Calculated properties

formula; case; functional; remark; result
amorphous HfO₂ with 6.7 OH/nm²; "reaction MoCl5 → MoCl4* + Cl* at a full inhibitor layer of aniline (bound by aniline + OH* → C6H6N* + H2O; 4.2 per nm²), lateral cell area: 1.19 nm²"; HSE06-D3(BJ)//r2SCAN+rVV10; "not checked against measurements; a surface atom is drawn up, over an unknown barrier; one patch of a glass that a learned potential made"; reaction energy (from the separated reactants to the adsorbed products) -0.38 eV
amorphous MoO3 with 4.1 OH per nm² (a model of molybdenum's native oxide); "reaction Hf(NMe2)4 → Hf(NMe2)3* + NMe2* (Hf(NMe2)4 = tetrakis(dimethylamido)hafnium) at a full inhibitor layer of acetic acid (bound by AcOH + OH* → C2H3O2* + H2O; 4.1 per nm²), less one molecule per cell,, 1.46 nm² cell"; r2SCAN+rVV10; "not checked against measurements; a structure isn't fully relaxed; from a constrained structure, not a true saddle; one patch of a glass that a learned potential made; the reference layer relaxed to a lower form"; "transition-state energy (relative to the separated reactants) -1.31 eV; shift of the transition-state energy by the inhibitor (inhibited less uninhibited surface, each at its best site) -0.05 eV"